| crystal | system | theory | remark | thermodynamic threshold energy at 0 K [eV] |
|---|---|---|---|---|
| electron-attachment-induced H2O loss from gas-phase BCl(OH2) giving BCl⁻ | - | B2GP-PLYP-D3(BJ)//ωB97X-D3(BJ) | not checked against measurements | 0.18 |
| the gas-phase dissociative ionization e⁻ + GaCpMe → GaMe⁺ + Cp + 2 e⁻ | - | B2GP-PLYP-D3(BJ)//ωB97X-D3(BJ) | not checked against measurements | 9.09 |
| gas-phase ion-pair formation e⁻ + SiMe3(NEt2) → SiMe2(NEt2)⁺ + CH3⁻ + e⁻ | - | ωB97M-V//ωB97X-D3(BJ) | not checked against measurements | 9.09 |
| the gas-phase dissociative ionization e⁻ + RuI4 → RuI3⁺ + I + 2 e⁻ | - | ωB97M-V//ωB97X-D3(BJ) | not checked against measurements; includes a large, rough spin-orbit shift; a ground state's spin is unsure | 10.19 |
| gas-phase ion-pair formation e⁻ + MoO2Cl(OEt) → MoOCl(OEt)⁺ + O⁻ + e⁻ | - | CCSD(T)//ωB97X-D3(BJ) | not checked against measurements; some of this molecule's thresholds have a large triples correction | 13.04 |
| gas-phase dissociative electron attachment e⁻ + BH2(iPr) → BH(iPr)⁻ + H | - | r2SCAN-D4//ωB97X-D3(BJ) | not checked against measurements; a ground state's spin is unsure | 4.08 |
| gas-phase dissociative electron attachment e⁻ + La(iPr-fmd) → La⁻ + iPr-fmd | iPr-fmd: N,N'-diisopropylformamidinato | PBE0-D3(BJ)//ωB97X-D3(BJ) | not checked against measurements; a ground state's spin is unsure; an atom's spin-orbit lowering may be too small | 3.85 |
| reaction TaClBr2(g) + e⁻ → TaBr2⁺(g) + Cl⁻(g) + e⁻ | - | r2SCAN-D4//ωB97X-D3(BJ) | not checked against measurements; a ground state's spin is unsure | 8.77 |